Calculated properties

fivefold site on the (01-12) surface of CrF3, reaction Cr(CH3)2* + F* → Cr vacancy + CrF(CH3)2(g) at a top Cr atom (originally bonded to 5 F), surface unit cell of 1.27 nm²
functional: RPBE//r2SCAN+rVV10
remark: not checked against measurements; a state may be metastable; includes a rearrangement of the surface; its electronic state is in doubt
E_des of the etch product: 1.49 eV

LaCl3(10-10) slab, reaction LaI3* → La vacancy + LaI3(g) at a top La atom (originally bonded to 8 Cl), surface unit cell of 1.96 nm²
functional: HSE06-D3(BJ)//r2SCAN+rVV10
remark: not checked against measurements; a state may be metastable
E_des of the etch product: 5.47 eV